crystal & symmetry & system & theory & result \\
\hline
ordered In₀.₂₅Al₀.₇₅Sb & P4̄3m & - & full matrix elements in PBEsol, on HSE06's bands & electron mobility μe (full matrix elements) 690 cm²/Vs \\
spinel CdSc₂S₄ & - & - & full matrix elements in PBEsol, on HSE06's bands & electron mobility μe (full matrix elements) 180 cm²/Vs \\
Ag₂SiS₃ & Cc & - & full matrix elements in PBEsol, on HSE06's bands & electron mobility μe (full matrix elements) 260 cm²/Vs \\
chalcopyrite-type LiPN₂ & - & - & full matrix elements in PBEsol, on HSE06's bands & electron mobility μe (full matrix elements) 310 cm²/Vs \\
AgMg₂InTe₄ & I4̄2m & - & full matrix elements in PBEsol, on HSE06's bands & electron mobility μe (full matrix elements) 720 cm²/Vs \\
SrZn₂O₃ & Immm & - & full matrix elements in PBEsol, on HSE06's bands & electron mobility μe (full matrix elements) 130 cm²/Vs; mobility of holes computed using the full matrix elements 14 cm²/Vs \\
Cd₃BeS₄ & I4̄2m & - & full matrix elements in PBEsol, on HSE06's bands & electron mobility μe (full matrix elements) 320 cm²/Vs; mobility of holes computed using the full matrix elements 36 cm²/Vs \\
α-AgAlO₂ & - & - & full matrix elements in PBEsol, on HSE06's bands & electron mobility μe (full matrix elements) 130 cm²/Vs \\
chalcopyrite CdSiAs2 & I-42d & - & full matrix elements in PBEsol, on HSE06's bands & electron mobility μe (full matrix elements) 4400 cm²/Vs \\
CaAl₂P₂ & P6₃/mmc & - & full matrix elements in PBEsol, on HSE06's bands & electron mobility μe (full matrix elements) 150 cm²/Vs; mobility of holes computed using the full matrix elements 370 cm²/Vs \\
NaInCl₄ & P2/c & carriers: electrons & full matrix elements in PBEsol, on HSE06's bands & electron mobility μe (full matrix elements) 23 cm²/Vs \\
CdGeP₂ chalcopyrite & - & carriers: electrons & full matrix elements in PBEsol, on HSE06's bands & electron mobility μe (full matrix elements) 3400 cm²/Vs \\
HgBeTe2 & I-42d & - & full matrix elements in PBEsol, on HSE06's bands & electron mobility μe (full matrix elements) 530 cm²/Vs \\
BaZrN₂ & P4/nmm & - & full matrix elements in PBEsol, on HSE06's bands & electron mobility μe (full matrix elements) 93 cm²/Vs \\
LN-type ZnSnO₃ & - & - & full matrix elements in PBEsol, on HSE06's bands & electron mobility μe (full matrix elements) 240 cm²/Vs \\
orthorhombic LaScO3 & Pnma & - & full matrix elements in PBEsol, on HSE06's bands & electron mobility μe (full matrix elements) 19 cm²/Vs \\
PrInO3 & Pnma & - & full matrix elements in PBEsol, on HSE06's bands & electron mobility μe (full matrix elements) 94 cm²/Vs \\
Ca₂GeSe₂S₂ & Ama2 & - & full matrix elements in PBEsol, on HSE06's bands & electron mobility μe (full matrix elements) 48 cm²/Vs; mobility of holes computed using the full matrix elements 14 cm²/Vs \\
K₂CaP₂O₆ & C2/m & - & full matrix elements in PBEsol, on HSE06's bands & electron mobility μe (full matrix elements) 19 cm²/Vs \\
CaP & P6̄2m & - & full matrix elements in PBEsol, on HSE06's bands & electron mobility μe (full matrix elements) 93 cm²/Vs; mobility of holes computed using the full matrix elements 87 cm²/Vs \\
WSe₂ & R3m & - & full matrix elements in PBEsol, on HSE06's bands & electron mobility μe (full matrix elements) 1400 cm²/Vs; mobility of holes computed using the full matrix elements 410 cm²/Vs \\
spinel CdAl2O4 & Fd-3m & - & full matrix elements in PBEsol, on HSE06's bands & electron mobility μe (full matrix elements) 280 cm²/Vs \\
GaSnO₃ & P3̄1m & - & full matrix elements in PBEsol, on HSE06's bands & electron mobility μe (full matrix elements) 210 cm²/Vs \\
InAlTe₃ & Cc & - & full matrix elements in PBEsol, on HSE06's bands & electron mobility μe (full matrix elements) 180 cm²/Vs; mobility of holes computed using the full matrix elements 42 cm²/Vs \\